| crystal | symmetry | functional | result | experiment |
|---|---|---|---|---|
| BaTlSiH | P3m1 | PBEsol | lattice constant a 4.511 Å; lattice constant c 5.218 Å; density 6.695 g/cm³; mean distance to the nearest neighbour 2.359 Å; shortest distance between two atoms 2.071 Å | - |
| β-tin elemental silicon | I4_1/amd, #141 | PBE | lattice constant a 4.799 Å; lattice constant c 2.680 Å; density 3.023 g/cm³; mean distance to the nearest neighbour 2.491 Å; mean distance from Si to its 6 nearest neighbours 2.554 Å | Si (cubic, Fd-3m): density = 2.33 g/cm³ (298 K) |